Calculated properties

Within LDA, InGaSSe (space group P3m1) (remark: doubtful: it includes the strain energy of another functional's geometry) is found to have a ΔH$_f$ of -0.54 eV/atom.

Within PBE, Ti$_2$TaPd$_3$SiGe$_2$ (space group Pm) (remark: doubtful: it includes the strain energy of another functional's geometry) is found to have a ΔH$_f$ of -0.62 eV/atom.